Calculated properties

MgHfIr2 in Fm-3m by PET-OMAD-S (machine-learned potential) -> GH 85.97 GPa, Young's modulus (Voigt–Reuss–Hill average) 224.5 GPa, single-crystal elastic constant C11 266.3 GPa, single-crystal elastic constant C12 155.8 GPa, single-crystal elastic constant C44 115.6 GPa, isotropic Poisson ratio (VRH) 0.306
sodium silver iodide (Na₂AgI₃) in No. 71 by SevenNet-l3i5+D3(BJ) (machine-learned potential) -> GH 8.42 GPa, Young's modulus (Voigt–Reuss–Hill average) 22.69 GPa, isotropic Poisson ratio (VRH) 0.348, isotropic aggregate VP 2.732 km s⁻¹, shear sound speed (polycrystalline) 1.319 km s⁻¹, Debye temperature from elastic wave velocities 141.1 K
K3RbCl4F4 in Amm2 by SevenNet-l3i5 (machine-learned potential) -> GH 5.40 GPa, Young's modulus (Voigt–Reuss–Hill average) 14.59 GPa, maximum zone-centre vibrational frequency of the computational cell 423.1 cm-1, mixing energy relative to RbClF and KClF in the I4/mmm structure 2.913 meV/atom, isotropic Poisson ratio (VRH) 0.351, isotropic aggregate VP 3.131 km s⁻¹
C₂Co₄Ru₂ScZr in No. 139 by MACE-MPA-0 (machine-learned potential) -> GH 85.81 GPa, Young's modulus (Voigt–Reuss–Hill average) 222.5 GPa, maximum zone-centre vibrational frequency of the computational cell 578.3 cm-1, mixing energy relative to ScRuCo₂C and ZrRuCo₂C in the P4/mmm structure 1.336 meV/atom, isotropic Poisson ratio (VRH) 0.297, isotropic aggregate VP 5.983 km s⁻¹